rev-vdW-DF2 predicts that the reaction Rh(EtCp)(cod)* → Rh(cyclo[CH2CH2CHCHCH2CHCHCH])(EtCp)* + H* on Rh(111) precovered with 5.7 NH per nm² (1.57 nm² cell, cod: 1,5-cyclooctadiene) (remark: this method missed its lab check on clean surfaces' barriers) has an Ea from the adsorbed reactant of 1.11 eV. r2SCAN+rVV10//rev-vdW-DF2 predicts that the elementary reaction SiHCH₃* → CH₃* + SiH* on the Sc–Si termination of ScSi(010) (indices for a cell with c < a < b) (remark: the same calculation in rev-vdW-DF2 missed its lab check) has an Ea from the adsorbed reactant of 0.55 eV. optB88-vdW//rev-vdW-DF2 gives the reaction CH3OH* → CH2OH* + H* on Mo(110) precovered with 12.5 CO per nm² (1.12 nm² cell) (remark: the same calculation in rev-vdW-DF2 missed its lab check on clean surfaces' barriers) an Ea from the adsorbed reactant of 1.26 eV, an activation energy of the reverse reaction from the separately adsorbed products of 0.62 eV, an Ea,app (from the gas-phase reactant) of 0.85 eV and a TS energy shift, covered minus clean surface, gas-referenced of 0.94 eV. RPBE//rev-vdW-DF2 gives IrCl(CO)₃(ads) → Ir(CO)₃(ads) + Cl(ads) on Ir(111) at a C₂H₅ precoverage of 3.9 nm⁻² (slab cell with a surface area of 1.03 nm²) (remark: the layer rearranges into a higher form than its reference, and a lower one may exist; an adsorbed state may be short-lived; it may split as it lands; the saddle has no imaginary mode on a rigid slab; the reactant is unbound in this method, so this means little) an Ea from the adsorbed reactant of 0.16 eV. optB88-vdW//rev-vdW-DF2 gives the reaction Ru(CH2CHCHCH2)(CO)3* → Ru(CH2CHCHCH2)(CO)2* + CO* on Ru(0001) (remark: the same calculation in rev-vdW-DF2 missed its lab check; a ligand is bound by another atom than usual) an Ea from the adsorbed reactant of 0.70 eV. r2SCAN+rVV10//rev-vdW-DF2 gives the cleavage of CH₃C(CH)NC(CH₂)NC(CH₂)CH₃* into CH₃C(CH)NC(CH₂)NC(CH₂)CH₂* and H* on Al/Cu-terminated η2-CuAl(001) (setting with b shortest and a longest) (remark: the same calculation in rev-vdW-DF2 missed its lab check) an Ea from the adsorbed reactant of 1.09 eV. rev-vdW-DF2 gives the reaction Mo(CH3NCH2)(N(CH3)2)* → Mo(N(CH3)2)* + CH3NCH2* on Si-terminated Mo3Si(110) precovered with 14.8 Si per nm² (slab cell with a surface area of 1.35 nm²) (remark: this method missed its lab check on clean surfaces' barriers; the surface itself rearranges; the layer has a lower arrangement that the search missed; the saddle has no imaginary mode on a rigid slab) an Ea from the adsorbed reactant of 0.54 eV and an activation energy of the reverse reaction from the separately adsorbed products of 1.32 eV. RPBE//rev-vdW-DF2 gives the reaction Si3H8* → SiH3SiH2* + SiH3* on Ru/Si-terminated CsCl-type RuSi(110) precovered with 14.4 Si per nm² (0.97 nm² cell) (remark: the reactant is unbound in this method, so this means little) an Ea from the adsorbed reactant of 1.33 eV.